DFT results

compound & symmetry & case & functional & remark & result \\
\hline
naldrettite (Pd$_2$Sb) & - & holes in the valence band & HSE06 + SOC & - & highest power factor over relaxation time (600 K) 0.47 ×10¹⁰ W/(m K² s); highest power factor over relaxation time (900 K) 2.8 ×10¹⁰ W/(m K² s) \\
AlInSb$_2$ & I$\bar{4}$2d & electrons as charge carriers & r2SCAN + SOC & The undoped crystal's own electrons and holes change the coefficient by 10 μV/K or more up to 10¹⁸ per cm³ at 900 K, and the second set's often at heavier doping and lower temperature too. Those values hang on the gap, and on giving electrons and holes the same relaxation time. r2SCAN usually makes a gap too narrow. HSE06 gives these bands a gap of 1.15 eV & highest power factor over relaxation time (300 K) 15 ×10¹⁰ W/(m K² s); highest power factor over relaxation time (600 K) 54 ×10¹⁰ W/(m K² s); highest power factor over relaxation time (900 K) 100 ×10¹⁰ W/(m K² s) \\
Ca$_3$Si$_2$P$_4$ & P2$_1$/c & electrons as charge carriers & r2SCAN + SOC & The undoped crystal's own electrons and holes change the coefficient by 10 μV/K or more up to 10¹⁸ per cm³ at 900 K, and the second set's often at heavier doping and lower temperature too. Those values hang on the gap, and on giving electrons and holes the same relaxation time. r2SCAN usually makes a gap too narrow. HSE06 gives these bands a gap of 1.52 eV & highest power factor over relaxation time (300 K) 12 ×10¹⁰ W/(m K² s); highest power factor over relaxation time (600 K) 28 ×10¹⁰ W/(m K² s); highest power factor over relaxation time (900 K) 45 ×10¹⁰ W/(m K² s) \\
CuLi$_2$As & P6$_3$/mmc & holes in the valence band & HSE06 + SOC & - & highest power factor over relaxation time (300 K) 8.1 ×10¹⁰ W/(m K² s); highest power factor over relaxation time (600 K) 23 ×10¹⁰ W/(m K² s); highest power factor over relaxation time (900 K) 39 ×10¹⁰ W/(m K² s) \\
Pt$_4$ZrHf$_2$Sb$_4$ & I$\bar{4}$2m & electrons as charge carriers & HSE06 + SOC & - & highest power factor over relaxation time (300 K) 17 ×10¹⁰ W/(m K² s); highest power factor over relaxation time (600 K) 48 ×10¹⁰ W/(m K² s); highest power factor over relaxation time (900 K) 74 ×10¹⁰ W/(m K² s) \\
BiSrS$_2$F & P4/nmm & electrons as charge carriers & r2SCAN + SOC & The undoped crystal's own electrons and holes change the coefficient by 10 μV/K or more up to 10¹⁸ per cm³ at 600 K and up to 10¹⁹ at 900 K, and the second set's often at heavier doping and lower temperature too. Those values hang on the gap, and on giving electrons and holes the same relaxation time. r2SCAN usually makes a gap too narrow. HSE06 gives these bands a gap of 0.70 eV & highest power factor over relaxation time (300 K) 14 ×10¹⁰ W/(m K² s); highest power factor over relaxation time (600 K) 27 ×10¹⁰ W/(m K² s); highest power factor over relaxation time (900 K) 39 ×10¹⁰ W/(m K² s) \\
Ba2LaAuO6 & Fm-3m & electrons & HSE06 + SOC & - & highest power factor over relaxation time (300 K) 35 ×10¹⁰ W/(m K² s); highest power factor over relaxation time (600 K) 62 ×10¹⁰ W/(m K² s); highest power factor over relaxation time (900 K) 84 ×10¹⁰ W/(m K² s) \\
Ta$_2$Zn$_3$O$_8$ & C2/c & electrons as charge carriers & HSE06 + SOC & - & highest power factor over relaxation time (with a coefficient of at least 100 microvolt per K, 300 K) 3.9 ×10¹⁰ W/(m K² s) \\
ZnHg$_2$Te$_3$ & Cc & holes in the valence band & r2SCAN + SOC & The undoped crystal's own electrons and holes change the coefficient by 10 μV/K or more up to 10¹⁹ per cm³ at 300 K, up to 10¹⁹ at 600 K and up to 10²⁰ at 900 K, and the second set's often at heavier doping and lower temperature too. Those values, of which some even have their sign reversed, hang on the gap, and on giving electrons and holes the same relaxation time. r2SCAN usually makes a gap too narrow. HSE06 gives these bands a gap of 0.38 eV & highest power factor over relaxation time (300 K) 4.5 ×10¹⁰ W/(m K² s); highest power factor over relaxation time (600 K) 14 ×10¹⁰ W/(m K² s); highest power factor over relaxation time (900 K) 26 ×10¹⁰ W/(m K² s) \\
β-Sr$_2$GeN$_2$ & - & electrons as charge carriers & HSE06 + SOC & - & highest power factor over relaxation time (300 K) 6.8 ×10¹⁰ W/(m K² s); highest power factor over relaxation time (600 K) 15 ×10¹⁰ W/(m K² s); highest power factor over relaxation time (900 K) 24 ×10¹⁰ W/(m K² s) \\
BaSiN2 & Cmce & holes & HSE06 + SOC & - & highest power factor over relaxation time (300 K) 13 ×10¹⁰ W/(m K² s); highest power factor over relaxation time (600 K) 30 ×10¹⁰ W/(m K² s); highest power factor over relaxation time (900 K) 44 ×10¹⁰ W/(m K² s) \\
AuGaO2 & R-3m & electrons & HSE06 + SOC & - & highest power factor over relaxation time (300 K) 2.9 ×10¹⁰ W/(m K² s); highest power factor over relaxation time (600 K) 8.0 ×10¹⁰ W/(m K² s); highest power factor over relaxation time (900 K) 15 ×10¹⁰ W/(m K² s) \\
Sb$_2$O$_5$ & C2/c & holes in the valence band & r2SCAN + SOC & The undoped crystal's own electrons and holes change the coefficient by 10 μV/K or more up to 10¹⁸ per cm³ at 900 K, and the second set's often at heavier doping and lower temperature too. Those values hang on the gap, and on giving electrons and holes the same relaxation time. r2SCAN usually makes a gap too narrow. HSE06 gives these bands a gap of 2.34 eV & highest power factor over relaxation time (300 K) 16 ×10¹⁰ W/(m K² s); highest power factor over relaxation time (600 K) 24 ×10¹⁰ W/(m K² s); highest power factor over relaxation time (900 K) 26 ×10¹⁰ W/(m K² s) \\
MgAlO$_5$P & P2$_1$/c & holes in the valence band & r2SCAN + SOC & The holes are so heavy that they may hop rather than move in bands, which the calculation assumes & highest power factor over relaxation time (300 K) 8.8 ×10¹⁰ W/(m K² s); highest power factor over relaxation time (600 K) 12 ×10¹⁰ W/(m K² s); highest power factor over relaxation time (900 K) 12 ×10¹⁰ W/(m K² s) \\
AgCaP & P$\bar{6}$2m & holes in the valence band & r2SCAN + SOC & The undoped crystal's own electrons and holes change the coefficient by 10 μV/K or more up to 10¹⁸ per cm³ at 300 K, up to 10¹⁹ at 600 K and up to 10¹⁹ at 900 K, and the second set's often at heavier doping and lower temperature too. Those values hang on the gap, and on giving electrons and holes the same relaxation time. r2SCAN usually makes a gap too narrow. HSE06 gives these bands a gap of 0.18 eV & highest power factor over relaxation time (300 K) 2.1 ×10¹⁰ W/(m K² s); highest power factor over relaxation time (600 K) 5.2 ×10¹⁰ W/(m K² s); highest power factor over relaxation time (900 K) 9.9 ×10¹⁰ W/(m K² s) \\
InAl3Sb4 & P-43m & electrons & HSE06 + SOC & - & highest power factor over relaxation time (300 K) 19 ×10¹⁰ W/(m K² s); highest power factor over relaxation time (600 K) 65 ×10¹⁰ W/(m K² s); highest power factor over relaxation time (900 K) 120 ×10¹⁰ W/(m K² s) \\
clinosafflorite (CoAs$_2$) & - & electrons as charge carriers & HSE06 + SOC & - & highest power factor over relaxation time (300 K) 32 ×10¹⁰ W/(m K² s); highest power factor over relaxation time (600 K) 79 ×10¹⁰ W/(m K² s); highest power factor over relaxation time (900 K) 120 ×10¹⁰ W/(m K² s) \\
BeBaSiO$_4$ & Cm & electrons as charge carriers & r2SCAN + SOC & - & highest power factor over relaxation time (300 K) 3.0 ×10¹⁰ W/(m K² s); highest power factor over relaxation time (600 K) 8.0 ×10¹⁰ W/(m K² s); highest power factor over relaxation time (900 K) 14 ×10¹⁰ W/(m K² s) \\
AuYSrSe$_3$ & P2$_1$/m & holes in the valence band & r2SCAN + SOC & The undoped crystal's own electrons and holes change the coefficient by 10 μV/K or more up to 10¹⁹ per cm³ at 600 K and up to 10¹⁹ at 900 K, and the second set's often at heavier doping and lower temperature too. Those values, of which some even have their sign reversed, hang on the gap, and on giving electrons and holes the same relaxation time. r2SCAN usually makes a gap too narrow. HSE06 gives these bands a gap of 0.91 eV & highest power factor over relaxation time (300 K) 7.2 ×10¹⁰ W/(m K² s); highest power factor over relaxation time (600 K) 13 ×10¹⁰ W/(m K² s); highest power factor over relaxation time (900 K) 16 ×10¹⁰ W/(m K² s) \\
CdLi$_2$SiO$_4$ & Pmn2$_1$ & holes in the valence band & HSE06 + SOC & - & highest power factor over relaxation time (300 K) 24 ×10¹⁰ W/(m K² s); highest power factor over relaxation time (600 K) 39 ×10¹⁰ W/(m K² s); highest power factor over relaxation time (900 K) 40 ×10¹⁰ W/(m K² s) \\
SnAg$_2$Te$_2$Se & Cmc2$_1$ & holes in the valence band & r2SCAN + SOC & The undoped crystal's own electrons and holes change the coefficient by 10 μV/K or more up to 10¹⁹ per cm³ at 300 K, up to 10²⁰ at 600 K and up to 10²⁰ at 900 K, and the second set's often at heavier doping and lower temperature too. Those values, of which some even have their sign reversed, hang on the gap, and on giving electrons and holes the same relaxation time. r2SCAN usually makes a gap too narrow. HSE06 gives these bands a gap of 0.37 eV & highest power factor over relaxation time (300 K) 7.8 ×10¹⁰ W/(m K² s); highest power factor over relaxation time (600 K) 17 ×10¹⁰ W/(m K² s); highest power factor over relaxation time (900 K) 23 ×10¹⁰ W/(m K² s) \\
huntite-type YGa3(BO3)4 & R32 & electrons & HSE06 + SOC & - & highest power factor over relaxation time (300 K) 7.4 ×10¹⁰ W/(m K² s); highest power factor over relaxation time (600 K) 19 ×10¹⁰ W/(m K² s); highest power factor over relaxation time (900 K) 26 ×10¹⁰ W/(m K² s) \\
HoO$_3$H$_3$ & P6$_3$/m & electrons as charge carriers & HSE & - & highest power factor over relaxation time (300 K) 3.0 ×10¹⁰ W/(m K² s); highest power factor over relaxation time (600 K) 8.2 ×10¹⁰ W/(m K² s); highest power factor over relaxation time (900 K) 14 ×10¹⁰ W/(m K² s) \\
tetragonal TlInTe2 & I4/mcm & electrons & r2SCAN + SOC & The undoped crystal's own electrons and holes change the coefficient by 10 μV/K or more up to 10¹⁹ per cm³ at 900 K, and the second set's often at heavier doping and lower temperature too. Those values hang on the gap, and on giving electrons and holes the same relaxation time. r2SCAN usually makes a gap too narrow. HSE06 gives these bands a gap of 0.84 eV & highest power factor over relaxation time (with a coefficient of at least 100 microvolt per K, 300 K) 11 ×10¹⁰ W/(m K² s) \\
wolframite NbInO$_4$ & - & electrons as charge carriers & HSE06 + SOC & - & highest power factor over relaxation time (300 K) 17 ×10¹⁰ W/(m K² s); highest power factor over relaxation time (600 K) 36 ×10¹⁰ W/(m K² s); highest power factor over relaxation time (900 K) 48 ×10¹⁰ W/(m K² s) \\
Hf$_2$SrBaO$_6$ & I$\bar{4}$2m & electrons as charge carriers & r2SCAN + SOC & - & highest power factor over relaxation time (with a coefficient of at least 100 microvolt per K, 300 K) 7.3 ×10¹⁰ W/(m K² s); highest power factor over relaxation time (with a coefficient of at least 100 microvolt per K, 600 K) 27 ×10¹⁰ W/(m K² s) \\
Ag$_2$Ba$_2$SbP & P$\bar{6}$m2 & holes in the valence band & HSE06 + SOC & - & highest power factor over relaxation time (300 K) 2.5 ×10¹⁰ W/(m K² s); highest power factor over relaxation time (600 K) 9.2 ×10¹⁰ W/(m K² s); highest power factor over relaxation time (900 K) 18 ×10¹⁰ W/(m K² s) \\
LiLa2NbO6 & P21/c & holes & HSE06 + SOC & - & highest power factor over relaxation time (300 K) 20 ×10¹⁰ W/(m K² s); highest power factor over relaxation time (600 K) 20 ×10¹⁰ W/(m K² s); highest power factor over relaxation time (900 K) 19 ×10¹⁰ W/(m K² s) \\
Cu$_2$Mg$_2$Ca$_3$As$_4$ & P$\bar{3}$m1 & electrons as charge carriers & r2SCAN + SOC & The undoped crystal's own electrons and holes change the coefficient by 10 μV/K or more up to 10¹⁸ per cm³ at 600 K and up to 10¹⁹ at 900 K, and the second set's often at heavier doping and lower temperature too. Those values, of which some even have their sign reversed, hang on the gap, and on giving electrons and holes the same relaxation time. r2SCAN usually makes a gap too narrow. HSE06 gives these bands a gap of 0.87 eV & highest power factor over relaxation time (with a coefficient of at least 100 microvolt per K, 300 K) 13 ×10¹⁰ W/(m K² s) \\
Tl2PbZrS4 & C2/c & electrons & r2SCAN + SOC & The undoped crystal's own electrons and holes change the coefficient by 10 μV/K or more up to 10¹⁸ per cm³ at 900 K, and the second set's often at heavier doping and lower temperature too. Those values hang on the gap, and on giving electrons and holes the same relaxation time. r2SCAN usually makes a gap too narrow. HSE06 gives these bands a gap of 1.19 eV & highest power factor over relaxation time (300 K) 2.5 ×10¹⁰ W/(m K² s); highest power factor over relaxation time (600 K) 7.4 ×10¹⁰ W/(m K² s); highest power factor over relaxation time (900 K) 14 ×10¹⁰ W/(m K² s) \\
cotunnite-type CaH$_2$ & - & holes in the valence band & r2SCAN + SOC & - & highest power factor over relaxation time (300 K) 15 ×10¹⁰ W/(m K² s); highest power factor over relaxation time (600 K) 33 ×10¹⁰ W/(m K² s); highest power factor over relaxation time (900 K) 49 ×10¹⁰ W/(m K² s) \\
Li$_3$GaB$_2$O$_6$ & P$\bar{1}$ & holes in the valence band & HSE06 + SOC & The holes are so heavy that they may hop rather than move in bands, which the calculation assumes & highest power factor over relaxation time (300 K) 6.3 ×10¹⁰ W/(m K² s); highest power factor over relaxation time (600 K) 6.9 ×10¹⁰ W/(m K² s); highest power factor over relaxation time (900 K) 6.6 ×10¹⁰ W/(m K² s) \\